DFT results

crystal  symmetry  method  result
monoclinic Y2O3  -  r²SCAN  root-mean-square displacement of yttrium atoms along a at 298 K 0.073 Å; r.m.s. amplitude of vibration of yttrium parallel to the b axis at 298 K 0.063 Å; rms displacement of Y along c at 298 K 0.069 Å; root-mean-square displacement of oxygen atoms along a at 298 K 0.089 Å; r.m.s. amplitude of vibration of oxygen parallel to the b axis at 298 K 0.078 Å; rms displacement of O along c at 298 K 0.081 Å
CrVO3  R-3  r²SCAN+U  rms displacement of Cr along c at 298 K 0.053 Å; rms displacement of Cr perpendicular to c at 298 K 0.053 Å; rms displacement of V along c at 298 K 0.057 Å; rms displacement of V perpendicular to c at 298 K 0.054 Å; rms displacement of O along c at 298 K 0.067 Å; rms displacement of O perpendicular to c at 298 K 0.064 Å
CrPS4  P-1  r²SCAN+rVV10  root-mean-square displacement of chromium atoms along a at 298 K 0.090 Å; r.m.s. amplitude of vibration of chromium parallel to the b axis at 298 K 0.127 Å; rms displacement of Cr along c at 298 K 0.123 Å; root-mean-square displacement of phosphorus atoms along a at 298 K 0.094 Å; r.m.s. amplitude of vibration of phosphorus parallel to the b axis at 298 K 0.126 Å; rms displacement of P along c at 298 K 0.124 Å
Nd3NbO7  Pnma  r²SCAN  root-mean-square displacement of oxygen atoms along a at 298 K 0.081 Å; r.m.s. amplitude of vibration of oxygen parallel to the b axis at 298 K 0.091 Å; rms displacement of O along c at 298 K 0.114 Å
ZrVO4  C2/m  r²SCAN+U  root-mean-square displacement of zirconium atoms along a at 298 K 0.065 Å; r.m.s. amplitude of vibration of zirconium parallel to the b axis at 298 K 0.063 Å; rms displacement of Zr along c at 298 K 0.067 Å; root-mean-square displacement of vanadium atoms along a at 298 K 0.067 Å; r.m.s. amplitude of vibration of vanadium parallel to the b axis at 298 K 0.070 Å; rms displacement of V along c at 298 K 0.062 Å
ZnH2Se2O8  P21/c  r²SCAN  root-mean-square displacement of zinc atoms along a at 298 K 0.102 Å; r.m.s. amplitude of vibration of zinc parallel to the b axis at 298 K 0.106 Å; rms displacement of Zn along c at 298 K 0.120 Å; root-mean-square displacement of hydrogen atoms along a at 298 K 0.208 Å; r.m.s. amplitude of vibration of hydrogen parallel to the b axis at 298 K 0.155 Å; rms displacement of H along c at 298 K 0.186 Å
orthorhombic perovskite NaCoF3  -  r²SCAN+U  root-mean-square displacement of fluorine atoms along a at 298 K 0.112 Å; r.m.s. amplitude of vibration of fluorine parallel to the b axis at 298 K 0.120 Å; rms displacement of F along c at 298 K 0.114 Å
alpha-Ga4GeO8  -  r²SCAN  root-mean-square displacement of oxygen atoms along a at 298 K 0.076 Å; r.m.s. amplitude of vibration of oxygen parallel to the b axis at 298 K 0.064 Å; rms displacement of O along c at 298 K 0.076 Å
stannite Cu2MnSnSe4  I-42m  r²SCAN  rms displacement of Cu along c at 298 K 0.147 Å; rms displacement of Cu perpendicular to c at 298 K 0.138 Å; rms displacement of Mn along c at 298 K 0.126 Å; rms displacement of Mn perpendicular to c at 298 K 0.119 Å; rms displacement of Sn along c at 298 K 0.101 Å; rms displacement of Sn perpendicular to c at 298 K 0.105 Å
HfGa2  I41/amd  r²SCAN  rms displacement of Hf along c at 298 K 0.064 Å; rms displacement of Hf perpendicular to c at 298 K 0.067 Å; rms displacement of Ga along c at 298 K 0.084 Å; rms displacement of Ga perpendicular to c at 298 K 0.083 Å
Zn2AlO2N  Cmc21  r²SCAN  root-mean-square displacement of oxygen atoms along a at 298 K 0.070 Å; r.m.s. amplitude of vibration of oxygen parallel to the b axis at 298 K 0.073 Å; rms displacement of O along c at 298 K 0.078 Å; root-mean-square displacement of nitrogen atoms along a at 298 K 0.076 Å; r.m.s. amplitude of vibration of nitrogen parallel to the b axis at 298 K 0.068 Å; rms displacement of N along c at 298 K 0.068 Å
Ba3Nb2VO9  P-3m1  r²SCAN+U  rms displacement of O along c at 298 K 0.079 Å; rms displacement of O perpendicular to c at 298 K 0.079 Å
BiPdSbO6  P-31c  r²SCAN  rms displacement of O along c at 298 K 0.091 Å; rms displacement of O perpendicular to c at 298 K 0.082 Å
perovskite KCuF3  I4/mcm  r²SCAN  rms displacement of K along c at 298 K 0.119 Å; rms displacement of K perpendicular to c at 298 K 0.126 Å; rms displacement of Cu along c at 298 K 0.074 Å; rms displacement of Cu perpendicular to c at 298 K 0.088 Å; rms displacement of F along c at 298 K 0.123 Å; rms displacement of F perpendicular to c at 298 K 0.131 Å
4H-Ba0.5Sr0.5MnO3  -  r²SCAN+U  rms displacement of O along c at 298 K 0.082 Å; rms displacement of O perpendicular to c at 298 K 0.082 Å
C16 Zr2Ni  I4/mcm  r²SCAN  rms displacement of Zr along c at 298 K 0.084 Å; rms displacement of Zr perpendicular to c at 298 K 0.092 Å; rms displacement of Ni along c at 298 K 0.087 Å; rms displacement of Ni perpendicular to c at 298 K 0.093 Å